DFT-r2SCAN gives the (110) surface of PdSb2 (space group Pa-3) (ending in PdSb over Sb) a work function of 4.49 eV.

DFT-r2SCAN predicts that cubic PdSrSi (111) (space group P2₁3, #198) (terminated by Sr over Pd) has a work function of 3.33 eV.

DFT-r2SCAN gives the (001) surface of Y6C3S2 (space group C2/m) (ending in 2 S over 3 Y) a work function of 6.64 eV.

DFT-r2SCAN predicts that the (10-12) surface of MgAu2Ga (space group P63/mmc) (ending in MgAu over 2 Ga) has a work function of 4.02 eV.

DFT-r2SCAN gives orthorhombic IrMnZr (001) (space group Imma, #74) (terminated by 2 Mn over Zr) a work function of 3.82 eV.

DFT-r2SCAN gives orthorhombic Ir₃Ba₄O₁₀ (010) (space group Cmce, #64) (terminated by O over Ba and Ir) a work function of 2.60 eV.

DFT-r2SCAN predicts that Heusler SnHfPd₂ (111) (space group Fm3̄m, #225) (terminated by Pd over Hf) has a work function of 4.45 eV.

DFT-r2SCAN gives orthorhombic Mn₂ScBC (112) (space group Cmcm, #63) (terminated by Mn over B) a work function of 3.94 eV.

r2SCAN+rVV10 gives triclinic C₄₅H₂₇EuO₆ (001) (space group P1, #1) (terminated by H (out of HC) over a half-occupied layer of H, C (out of HC), C, H and H) a work function of 4.22 eV.

DFT-r2SCAN predicts that the (100) surface of Hf3TiSi4 (space group Pm) (ending in Hf over Si) has a work function of 3.78 eV.

r2SCAN+rVV10 predicts that monoclinic BiAg₃Te₄ (110) (space group C2/m, #12) (terminated by a half-occupied layer of Ag over 2 Te) has a work function of 5.12 eV.

DFT-r2SCAN predicts that the (0001) surface of Ba4SrGa5Sn (space group P-6m2) (ending in Ba over SrSn) has a work function of 1.84 eV.

DFT-r2SCAN predicts that monoclinic NbZr₅C₅ (010) (space group C2/m, #12) (terminated by NbZr5C5 over NbZr5C5) has a work function of 3.30 eV.

DFT-r2SCAN predicts that the (100) surface of MgVRhIr (space group P4mm) (ending in half a plane of RhIr over MgV) has a work function of 3.97 eV.

DFT-r2SCAN predicts that the (0001) surface of La2NiPd3Ga2 (space group P3m1) (ending in La over Ni) has a work function of 2.77 eV.

DFT-r2SCAN gives the (114) surface of La3Pd4Ge4 (space group Immm) (ending in Ge over Ge and LaPd) a work function of 3.60 eV.